First-principles data

InZrS$_3$Cl (No. 11), start: r²SCAN
functional: GW (G0W0 from r²SCAN)
calculated bandgap energy: 2.4 eV

K$_3$BaSbTe (No. 187)
functional: DFT-HSE06
calculated bandgap energy: 1.5 eV

Pb$_2$TiO$_4$ (No. 139)
functional: DFT-r2SCAN
ρ$_{calc}$: 8.90 g/cm^3
cohesive energy E$_c$: 5.17 eV per atom

BaLaInTe$_3$ (No. 12)
functional: a calculation of effective masses (r²SCAN on HSE06's structure, without spin-orbit coupling)
hole effective mass in the lightest direction: 0.16 m_e
m$_h$* along the heaviest direction: 7.12 m_e
hole DOS mass: 2.93 m_e
minimum same-k energy spacing between the topmost valence band and the next near the valence band maximum: 0.77 eV
smallest separation ΔE$_{min}$ to the next band for near-edge hole states: 0.44 eV

Hg3SnF6 (P21/c)
functional: DFT-r2SCAN
net magnetization: 0.0 Bohr magnetons per atom

delafossite AgAlO$_2$ (No. 166), gap: HSE06, wavelength: 532, thickness: 500
functional: DFT-r2SCAN
calculated Kane parameter E$_p$ for the transition across the lowest direct bandgap: 4.04 eV

PuNi3-type ThFe3 (R-3m)
functional: DFT-r2SCAN
ρ$_{calc}$: 10.13 g/cm^3
E$_{hull}$ (compound itself excluded from the hull): 54 meV atom⁻¹
cohesive energy E$_c$: 4.93 eV per atom
electronic density of states at the Fermi level N(E$_F$): 0.91 per eV per atom

TlCl (No. 221), start: r²SCAN
functional: GW (G0W0 from r²SCAN)
calculated bandgap energy: 3.6 eV
experiment: band gap = 3.2 eV (cubic)

MgPd$_6$SnB (No. 216)
functional: a learned potential, at 300 K with vibrations, on a structure that the potential relaxed and DFT didn't
volume at 300 K from a machine-learned potential including vibrational effects: 14.67 Å³/atom

tetragonal SrSnO3 (I4/mcm)
functional: DFT-r2SCAN
ρ$_{calc}$: 6.38 g/cm^3
E$_{hull}$ (compound itself excluded from the hull): 7 meV atom⁻¹
cohesive energy E$_c$: 5.19 eV per atom
experiment: SrSnO3 (orthorhombic, Pnma): density = 6.56 g/cm³ (powder, X-ray density)

Sr2BiScO6 (R-3)
functional: DFT-r2SCAN
enthalpy of formation: -2.7 eV per atom

Rb$_2$Cu$_2$ZrS$_4$ (No. 12)
functional: DFT-HSE06
cell volume per atom: 22 Å³/atom

Cs$_2$GeCl$_4$ (No. 63), NSP calculation
functional: r²SCAN+rVV10
enthalpy of formation: -1.8 eV per atom

Mg$_6$PdPt (No. 187)
functional: DFT-r2SCAN
ρ$_{calc}$: 4.85 g/cm^3
cohesive energy E$_c$: 3.00 eV per atom
electronic density of states at the Fermi level N(E$_F$): 0.467 per eV per atom

YGeSb (No. 63)
functional: r²SCAN+rVV10
calculated bandgap energy: 0.0 eV

CsZnAuCl4 (C2)
functional: an optimally tuned hybrid with spin-orbit coupling
calculated bandgap energy: 6.0 eV

KAgBr$_2$ (No. 166)
functional: DFT-r2SCAN
low-frequency dielectric constant: 8

Cu$_3$NbSe$_3$S (No. 160)
functional: DFT-r2SCAN
enthalpy of formation: -0.6 eV per atom

NbCuP$_2$ (No. 122)
functional: DFT-r2SCAN
net magnetization: 0.0 Bohr magnetons per atom

BeAl$_2$S$_4$ (No. 82)
functional: r²SCAN+rVV10
ω$_{max}$(Γ) without LO-TO splitting: 552 cm⁻¹
wavenumber of the most intense Raman band in the 120–400 cm⁻¹ region: 246 cm⁻¹
Raman efficiency of the most intense line between 120 and 400 cm⁻¹: 381.8 10⁻⁹ per cm and steradian
Raman efficiency summed over all non-longitudinal modes between 120 and 400 cm⁻¹: 713.5 10⁻⁹ per cm and steradian
integrated intensity of the strongest Raman peak between 120 and 400 cm⁻¹ relative to the whole spectrum: 50 %

Ti7C (P3m1)
functional: DFT-PBEsol
ρ$_{calc}$: 4.67 g/cm^3
electronic density of states at the Fermi level N(E$_F$): 0.84 per eV per atom

RbAsF$_4$ (No. 15)
functional: DFT-r2SCAN
cell volume per atom: 18 Å³/atom

MgPdAg (No. 65)
functional: DFT-r2SCAN
ρ$_{calc}$: 8.11 g/cm^3
cohesive energy E$_c$: 3.32 eV per atom
electronic density of states at the Fermi level N(E$_F$): 0.25 per eV per atom

In2AlAsTe3 (Pmm2)
functional: DFT-HSE06
cell volume per atom: 33 Å³/atom

HfZr$_3$OBr$_4$ (No. 160)
functional: r²SCAN+rVV10
bandwidth of hyperbolic dispersion: 0.00 eV
C*$_{ab}$: 6
lightness L*: 64
a* (redness/greenness): 3
b* component in CIE L*a*b* color space: -5
flat-surface solar absorptance: 67 %

(NO2F)(ClF5) (Cm)
functional: r²SCAN+rVV10
cell volume per atom: 13 Å³/atom

Sc2InZrN2 (P63/mmc)
functional: r²SCAN, from the Fermi surface
average plasma frequency ω$_p$: 3.73 eV

KNaTeO3 (R3c)
functional: DD-RSH-CAM with spin-orbit coupling
calculated E$_g$^dir − E$_g$ (DD-RSH-CAM): 0.12 eV

BaNbS$_3$ (No. 194)
functional: DFT-r2SCAN
enthalpy of formation: -1.7 eV per atom

CaICl3 (Cm)
functional: DFT-HSE06
calculated bandgap energy: 2.6 eV

Ba10Te8I9Cl3 (P4)
functional: DFT-HSE06
calculated bandgap energy: 1.6 eV

Ag$_2$Te$_3$S (No. 164)
functional: r²SCAN+rVV10, for the best-conducting or the mean polarisation
energy ħω_pl of the lowest plasma resonance (highest-conductivity or mean polarisation): 16.99 eV